{"compound": "monoclinic Ni4Hg3Sn3", "space_group": "P2/m", "method": "DFT (LDA)", "remark": "without LO-TO splitting", "highest-frequency Γ mode without LO–TO splitting [cm^-1]": 215}
{"compound": "1T-TaSe2", "system": "under biaxial strain of -4.5% in the (0001) plane", "method": "PBE+D3(BJ)", "remark": "without LO-TO splitting", "highest-frequency Γ mode without LO–TO splitting [cm^-1]": 283}